Calculated properties

compound & space group & system & method & remark & result \\
\hline
tetragonal TaP (tantalum monophosphide) & I4$_{1}$md, No. 109 & - & PBE & - & V/N 16 Å³/atom \\
Ta2NbCN2 & Amm2 & (010) surface, 4.6 Å film & PBEsol & - & work function Φ 4.5 eV \\
(010)-oriented orthorhombic HfPdSi surface & Pnma, No. 62 & 7.7 Å film & r2SCAN+rVV10 & doubtful: it includes the strain energy of another functional's geometry & γ$_{surf}$ 2.7 J m-2 \\
(010)-oriented monoclinic NaAgCo$_{2}$O$_{4}$ surface & C2/m, No. 12 & 5.7 Å film & PBE & doubtful: the cell isn't fully relaxed & ionisation energy 3.5 eV \\